At the AMSET (on r2SCAN's bands) level, Ti2Sn3O10 [Cmm2] (remark: without piezoelectric scattering) shows an electron mobility (μ_e) of the cell's absorber of 7.8 cm2/V·s and a μ_p in the cell of 7.0 cm2/V·s.
At the DFT (r2SCAN) level, the (211) MnCu2Ag surface [Fm-3m] shows an electron work function of 4.20 eV.